First-principles data

r²SCAN run on amorphous InGaZnO4 (cooled at 3 K/ps), Ga atom (bonded to 4 O; to 5 O without the defect; 2.31 Å from the defect) at interstitial H (charge -1; as a hydroxyl; nearest metals Ga at 2.3 Å, Zn at 2.5 Å, Zn at 2.6 Å, In at 3.0 Å and Zn at 3.1 Å) (remark: such values missed their lab check; a learned potential made the glass; it may ionize in a larger cell; metals trap two of the electrons, and in HSE06 such forms are almost never as stable as charge +1) finished: quadrupole coupling C_Q of ⁷¹Ga = 4.2 MHz, field-gradient asymmetry η = 0.22
HSE06 on r2SCAN geometries run on a-In–Ga–Zn–O with cation ratio In:Ga:Zn = 1:3:2, Ga atom (bonded to 5 O; to 4 O without the defect; 2.43 Å from the defect) at interstitial H (charge -1; as a hydroxyl; nearest metals Ga at 2.4 Å, Zn at 2.6 Å, In at 2.9 Å, Zn at 3.0 Å and Zn at 3.0 Å) (remark: such values missed their lab check; a learned potential made the glass; metals trap two of the electrons, and in HSE06 such forms are almost never as stable as charge +1; includes a lasting rearrangement of the glass) finished: quadrupole coupling C_Q of ⁷¹Ga = 19.2 MHz